Calculated properties

Calculations on KBiHf2O6 (space group Pmm2) (uniaxial strain ε = +3% along [010]) with DFT-PBE yield an elastic strain energy of 7.019 meV/atom and an applied uniaxial stress (σ > 0 for tension) of 5.157 GPa.

With optB88-vdW, we obtain for SiO2 (space group P6222) (+2.4% biaxial strain in the (10-10) plane, other dimensions held) an elastic strain energy of 13.92 meV/atom and an average of the two in-plane principal stresses (tension taken as positive) of 6.374 GPa.

With AM05, we obtain for CsCl (space group Pm-3m) (biaxially strained by -4.5% in the (110) plane) an elastic strain energy of 17.43 meV/atom and an average of the two in-plane principal stresses (tension taken as positive) of -2.027 GPa.

Calculations on HgZnSnS4 (space group I-4) with HSE06@PBE yield a calculated bandgap of 2.25 eV.

Calculations on a sheet of CdInAlSe4 with HSE06@PBE yield a calculated bandgap of 1.20 eV.

With MACE-MPA-0 (machine-learned potential), we obtain for a 2D sheet of WPI (under an in-plane biaxial strain of +3%) an elastic strain energy of 21.70 meV/atom and an average in-plane stress (tensile positive) of 2.994 N/m.

With DFT-PBEsol, we obtain for Au3PdCu4Sn4 (space group Amm2) ([100] axis strained by -2.25%, remaining dimensions unchanged) (remark: doubtful) an elastic strain energy of 5.972 meV/atom.

Calculations on Ge9Si5 (space group R3m) (under biaxial strain of +1.6% in the (0001) plane, other dimensions fixed) with MACE-MPA-0 (machine-learned potential) yield an elastic strain energy of 6.329 meV/atom and an average of the two in-plane principal stresses (tension taken as positive) of 2.734 GPa.

With DFT-PBE, we obtain for CsAuAgCl3 (space group Ama2) (biaxially strained by +2.4% in the (001) plane) a unit cell dimension a of 6.373 angstrom, a cell length b of 14.70 angstrom, a unit cell dimension c of 9.344 angstrom, a crystal density of 4.128 g/cm3, a mean nearest-neighbor separation of 2.671 angstrom and a minimum first-shell coordination distance d_min of Au of 2.329 angstrom.

With DFT-PBEsol, we obtain for NiAg2 (space group I4/mmm) a ΔE_f of 0.18 eV/atom.

Calculations on vacancy-ordered double perovskite Rb2SnCl6 (uniaxial strain ε = +1.5% along [110]) with DFT (r2SCAN) yield an electron band mass of 0.53 mₑ.

Calculations on KNaFeF4 (space group Amm2) with PW91 yield a magnetic moment per atom of 0.00 μ_B/atom.